Calculations on the (100) surface of SrIr2 (Fd-3m) with DFT (r2SCAN) yield a surface energy σ of 1.42 J/m².
Calculations on a (1 1 0)-oriented CoOs3Si6 surface (P-4c2, #116) with DFT (r2SCAN) yield a surface energy σ of 1.74 J/m².
With DFT (r2SCAN), we obtain for a (1 1 2)-oriented Rb2PdGeO4 surface (P-1, #2) a surface energy σ of 0.64 J/m².
With DFT (r2SCAN), we obtain for a (5 1 0)-oriented Sc4V6C9 surface (C2/m, #12) a surface energy σ of 1.38 J/m².
With DFT (r2SCAN), we obtain for a (0001)-oriented Zr11N12 surface (R-3m, #166) a surface energy σ of 0.31 J/m².
Calculations on the (110) surface of double perovskite Ba2NiMoO6 (Fm-3m) with r²SCAN+U yield a surface energy σ of 1.02 J/m².
Calculations on the (10-1) surface of SrCeGd11Cu3O24 (P1) with DFT (r2SCAN) (remark: may be polar) yield a surface energy σ of 1.07 J/m².
Calculations on a (0 0 1)-oriented Ba5Ge3 surface (I4/mcm, #140) with DFT (r2SCAN) yield a surface energy σ of 0.52 J/m².